Calculated properties

- hexagonal perovskite barium nickelate: r2SCAN+rVV10 calculated largest gap near E<sub>F</sub> 1.711 eV, calculated E<sub>LUMO</sub> − E<sub>HOMO</sub> 1.711 eV
- Mg4Au3Cu (R-3m), (11-20) surface, 11.4 Å film: DFT-HSE06 calculated VBM–CBM gap 0.00 eV